Simulation summary

harmonic transition-state theory on r2SCAN+rVV10//rev-vdW-DF2 gives the reaction Rh(CH2CHCHCH2)(Cp)* → Rh(cyclo[CCHCHCHCH])(CH2CHCHCH2)* + H* on Rh(211) precovered with 7.9 O per nm² (surface cell area 1.78 nm²) (remark: the same calculation in rev-vdW-DF2 missed its lab check on clean surfaces' barriers; the surface itself rearranges; the layer rearranges into a higher form than its reference, and a lower one may exist; the slab's lower magnetic state isn't used; may be too fast, as any rise to the separated fragments isn't counted) a log10 of the rate constant of the forward reaction in s⁻¹ at 200 °C of 6.8, a log10 of the rate constant of the forward reaction in s⁻¹ at 300 °C of 8.0, a log10 of the rate constant of the forward reaction in s⁻¹ at 400 °C of 8.8 and a decadic logarithm of the reactive sticking coefficient at 300 °C in the absence of blocking by the layer of 0.0.